Simulation summary

formula & space group & system & functional & result & lab value \\
\hline
CsK3Se & Pm-3m & - & DFT (PBE) & density ρ 1.85 g/cc; formation energy with respect to competing phases 128 meV atom⁻¹; crystal binding energy relative to isolated atoms 1.73 eV per atom; density of states at the Fermi energy 0.34 per eV per atom & - \\
half-Heusler ScPtSb & F-43m & - & r2SCAN meta-GGA & density ρ 9.38 g/cc; formation energy with respect to competing phases -271 meV atom⁻¹; crystal binding energy relative to isolated atoms 5.39 eV per atom & - \\
GaAsO$_4$ & No. 74 & no spin & r²SCAN+U & density ρ 5.56 g/cc & GaAsO4 (hexagonal, P3121): density = 4.2 g/cm³ \\
MnFeCl4 & P-421m & - & r²SCAN+U & magnetization M 0.0 Bohr magnetons per atom & - \\